DFT results

Calculations on HI2K (#166) with SevenNet-0 (machine-learned potential) (remark: doubtful: it relaxed to a cell whose proportions differ from the given one's by over 8%) yield an incompressibility of 6 GPa.